DFT results

[optB88-vdW//rev-vdW-DF2] surface reaction COH(ads) → CO(ads) + H(ads) on C49-TiSi₂(021) with Si termination (lattice parameters a < c < b) (remark: the same calculation in rev-vdW-DF2 missed its lab check): activation energy (E_a) relative to the adsorbed reactant state = 0.65 eV
[optB88-vdW//rev-vdW-DF2] reaction MoCp2Cl* → MoCp2* + Cl* on Mo(110) (remark: the same calculation in rev-vdW-DF2 missed its lab check; the barrier may be far too high, as the path may not begin at the reactant's lowest pose): activation energy (E_a) relative to the adsorbed reactant state = 0.48 eV
[optB88-vdW//rev-vdW-DF2] HBr* dissociation to Br* and H* on the W(110) surface (remark: the same calculation in rev-vdW-DF2 missed its lab check; the saddle is mainly another motion than the bond's breaking): activation energy (E_a) relative to the adsorbed reactant state = 0.07 eV, transition-state energy referenced to the vapour-phase reactant = -0.39 eV
[r2SCAN+rVV10//rev-vdW-DF2] H loss from adsorbed MoO(OH)Br₂ to give MoO₂Br₂* and H* on β-Mo₂N(001) with Mo/N termination (remark: the same calculation in rev-vdW-DF2 missed its lab check): activation energy (E_a) relative to the adsorbed reactant state = 0.94 eV
[r2SCAN+rVV10//rev-vdW-DF2] BN* dissociation to B* and N* on the Rh(111) surface (remark: the same calculation in rev-vdW-DF2 missed its lab check; the slab's lower magnetic state isn't used): activation energy (E_a) relative to the adsorbed reactant state = 1.18 eV
[rev-vdW-DF2] the reaction CH2OH* → HCHO* + H* on Si-terminated NiSi2(111) (remark: this method missed its lab check): activation energy (E_a) relative to the adsorbed reactant state = 0.92 eV
[r2SCAN+rVV10//rev-vdW-DF2] surface reaction CH₃C(O)CHC(CH₂)O_ads → CH₂C(O)CHC(CH₂)O_ads + H_ads on single-crystal Ru(101̄1) (remark: the same calculation in rev-vdW-DF2 missed its lab check): activation energy (E_a) relative to the adsorbed reactant state = 0.20 eV
[rev-vdW-DF2] splitting of Ta(CH₃)Cl₂* into TaCl₂* and CH₃* on the TaSi₂(101̄2) surface with silicon as the outermost layer (remark: this method missed its lab check; the surface itself rearranges): activation energy (E_a) relative to the adsorbed reactant state = 0.63 eV
[RPBE//rev-vdW-DF2] reaction TiCp(NH)Cl2* → TiCpCl2* + NH* on N/Ti-terminated TiN(100) (remark: a lower path, on which other bonds change too, may exist; a much lower path may exist): activation energy (E_a) relative to the adsorbed reactant state = 2.66 eV
[rev-vdW-DF2] decomposition of chemisorbed or physisorbed NHCHCHNH to surface-bound NHCHCHN and H on Al/Ni-terminated NiAl(110) (remark: this method missed its lab check): activation energy (E_a) relative to the adsorbed reactant state = 0.92 eV, transition-state energy referenced to the vapour-phase reactant = -1.34 eV
[rev-vdW-DF2] the reaction Al(CH3CH(CH3)O)Cl2* → AlCl2* + CH3CH(CH3)O* on Al-terminated γ-TiAl(110) (remark: this method missed its lab check): activation energy (E_a) relative to the adsorbed reactant state = 0.83 eV, transition-state energy referenced to the vapour-phase reactant = -1.78 eV
[optB88-vdW//rev-vdW-DF2] dissociation of adsorbed cyclo[CH₂CH₂CHCHCH] into adsorbed CpH and H on the Al/Ir-terminated IrAl(110) surface (remark: the same calculation in rev-vdW-DF2 missed its lab check): activation energy (E_a) relative to the adsorbed reactant state = 0.65 eV
[RPBE//rev-vdW-DF2] reaction chain-C6* → CCCC* + C2* on Ru/Si-terminated CsCl-type RuSi(110), chain-C6: a chain of bare carbon atoms (remark: the surface itself rearranges; a much lower path may exist): activation energy (E_a) relative to the adsorbed reactant state = 2.16 eV
[r2SCAN+rVV10//rev-vdW-DF2] CH₃CH* dissociation to CH₃C* + H* on Si-terminated PtSi(011) (cell axes ordered b < a < c) (remark: the same calculation in rev-vdW-DF2 missed its lab check): activation energy (E_a) relative to the adsorbed reactant state = 1.64 eV
[optB88-vdW//rev-vdW-DF2] decomposition of chemisorbed or physisorbed SiClI₃ to surface-bound SiClI₂ and I on Co/Si-terminated CoSi(100) (remark: the same calculation in rev-vdW-DF2 missed its lab check; an adsorbate has partly split): activation energy (E_a) relative to the adsorbed reactant state = 0.03 eV
[optB88-vdW//rev-vdW-DF2] decomposition of chemisorbed or physisorbed AlHCl₂ to surface-bound AlHCl and Cl on Al/Sc-terminated Al₃Sc(111) (remark: the same calculation in rev-vdW-DF2 missed its lab check): activation energy (E_a) relative to the adsorbed reactant state = 0.07 eV, transition-state energy referenced to the vapour-phase reactant = -1.66 eV
[RPBE//rev-vdW-DF2] reaction H2* → 2 H* on Ni/Si-terminated NiSi(111) precovered with 10.4 Si per nm², slab cell with a surface area of 1.16 nm²: activation energy (E_a) relative to the adsorbed reactant state = 0.43 eV, reverse barrier referenced to the products adsorbed separately = 1.61 eV, transition-state energy referenced to the vapour-phase reactant = 0.45 eV, transition-state energy relative to that on the clean surface, both referenced to the gas phase = 0.16 eV
[rev-vdW-DF2] the reaction CH4* → CH3* + H* on Hf/N-terminated HfN(100) (remark: this method missed its lab check; the program warned about an electronic state): activation energy (E_a) relative to the adsorbed reactant state = 1.32 eV
[RPBE//rev-vdW-DF2] reaction AlH2(iPr-amd)* → AlH2* + iPr-amd* on Cu(111), iPr-amd: N,N'-diisopropylacetamidinate (remark: only an estimate, as no saddle converged): activation energy (E_a) relative to the adsorbed reactant state = 2.95 eV, transition-state energy referenced to the vapour-phase reactant = 2.46 eV
[r2SCAN+rVV10//rev-vdW-DF2] the reaction Ir(EtCp)(chd)* → Ir(cyclo[C(CHCH3)CHCHCHCH])(chd)* + H* on Ir(111) precovered with 1.2 (EtCp) per nm², 1.61 nm² cell, chd: 1,3-cyclohexadiene (remark: the same calculation in rev-vdW-DF2 missed its lab check on clean surfaces' barriers): activation energy (E_a) relative to the adsorbed reactant state = 0.74 eV, transition-state energy relative to that on the clean surface, both referenced to the gas phase = 0.49 eV
[RPBE//rev-vdW-DF2] reaction Cu(hfac)2* → Cu(hfac)* + hfac* on Al-terminated θ-CuAl2(001) precovered with 3.8 C2H5 per nm², 1.83 nm² cell, hfac: hexafluoroacetylacetonate (remark: the surface itself rearranges; further bonds break past the saddle; the reactant is unbound in this method, so this means little): activation energy (E_a) relative to the adsorbed reactant state = 0.27 eV
[r2SCAN+rVV10//rev-vdW-DF2] BH₂OC(CH₃)(CHC(CH₃)(O))* → acac* + BH₂* on Co(0001), acac: acetylacetonate (remark: the same calculation in rev-vdW-DF2 missed its lab check): activation energy (E_a) relative to the adsorbed reactant state = 0.87 eV, transition-state energy referenced to the vapour-phase reactant = -1.03 eV
[rev-vdW-DF2] reaction Al(CH3CH(CH2)CH3)(EtCp)* → Al(EtCp)* + CH3CH(CH2)CH3* on Al/Co-terminated CoAl(110) (remark: this method missed its lab check; the program warned about an electronic state): activation energy (E_a) relative to the adsorbed reactant state = 0.90 eV
[r2SCAN+rVV10//rev-vdW-DF2] the reaction SiClF* → SiCl* + F* on Si-terminated tetragonal MoSi2(112) (remark: the same calculation in rev-vdW-DF2 missed its lab check; the saddle has no imaginary mode on a rigid slab; the surface itself rearranges): activation energy (E_a) relative to the adsorbed reactant state = 0.73 eV
[optB88-vdW//rev-vdW-DF2] elementary step SiH₃SiH₂SiH₂* → SiH₃SiH₂* + SiH₂* on Si-terminated IrSi(011) (b < a < c setting) (remark: the same calculation in rev-vdW-DF2 missed its lab check; an adsorbate has partly split; a lower path, on which other bonds change too, may exist): activation energy (E_a) relative to the adsorbed reactant state = 0.65 eV
[rev-vdW-DF2] the reaction Ta(NH)I4* → TaNI4* + H* on N-terminated ε-TaN(10-11) (remark: this method missed its lab check; only an estimate, as no saddle converged; further bonds break past the saddle): activation energy (E_a) relative to the adsorbed reactant state = 0.72 eV